Computed values

Crystal & Symmetry & Case & Theory & Result & lab value \\
\hline
hexagonal Cr1 N1 Ti2 & P6$_3$/mmc & - & HSE06 hybrid DFT & electronic density of states near the Fermi level (within about 0.2 eV) 0.438 states/eV per atom; spin polarization around the Fermi energy 16.92 %; largest atomic spin magnetic moment 3.454 μ_B & - \\
orthorhombic C1 Ge1 Si4 & Imm2 & under uniaxial strain of +1.6% in the [010] direction & GGA-PBEsol & electronic density of states near the Fermi level (within about 0.2 eV) 0.044 states/eV per atom; E(ε) − E(0) 2.539 meV atom⁻¹; tension-positive uniaxial stress 3.073 GPa & - \\
RhSeSO8 & Cm & at 2 GPa & PBEsol+DMFT & largest screened d-shell local moment in the paramagnetic phase 0.846 μ_B; instantaneous d-shell moment (maximum over sites) 1.429 μ_B & - \\
tetragonal AgZnPO$_4$ (silver zinc phosphate) & I$\bar{4}$ & - & SevenNet-0 (machine-learned potential) & bulk modulus B$_0$ 51 GPa & - \\
Hf3Zr3PdSb2 & P-62m & +4.5% biaxial strain in the (0001) plane & PET-OMAD-S (machine-learned potential) & E(ε) − E(0) 44.71 meV atom⁻¹; mean in-plane normal stress in the tension-positive convention 7.454 GPa & - \\
NbWRuNi5 & Pmm2 & -3% biaxial strain in the (001) plane & r2SCAN meta-GGA & atomic volume 12.0 Å³ per atom & - \\
CsH & Fm-3m & on the lattice of RbH & PBEsol+D3(BJ) & bulk modulus B$_0$ 20 GPa & unstrained CsH (NaCl structure, Fm-3m): bulk modulus = 8 GPa \\
monoclinic Al1 Cs1 Hg1 P2 & C2/m & - & GGA-PBEsol & hole effective mass (harmonic mean over directions) 0.530 m_e & - \\
rhombohedral Mg1 O6 Si2 Sn1 & R3 & R3 configuration, 100% heteroatomic pairs & r²SCAN+rVV10 & a-axis length 4.726 Å; unit cell dimension c 19.86 Å; ρ$_{calc}$ 3.828 g/cm³; mean distance to the closest neighbouring atom 1.821 Å & - \\
orthorhombic ordered HgGe$_{0.5}$Si$_{0.5}$As$_2$ & Fmm2 & - & PET-OMAD-S (machine-learned potential) & atomic volume 24.7 Å³ per atom & - \\
orthorhombic Se8 Ta1 W3 & Pmm2 & under biaxial strain of -1.6% in the (010) plane & r²SCAN+D3(BJ) & maximum distance from W to its first-shell neighbors 2.533 Å; strain along the (010) plane normal 0.603 % & - \\
monoclinic Fe4 Ni3 Pt1 & C2 & +4.5% strain along the [100] axis, no transverse cell relaxation & GGA-PBEsol & mean distance to the closest neighbouring atom 2.471 Å; minimum first-shell coordination distance d$_{min}$ of Pt 2.552 Å; maximum distance from Pt to its first-shell neighbors 2.648 Å & - \\